First-principles data

Task: estimate the r²SCAN result for La2RuRhP2O2 (P-4m2).
Answer: real permittivity ε′ at 633 nm 10 and ε″(633 nm) 12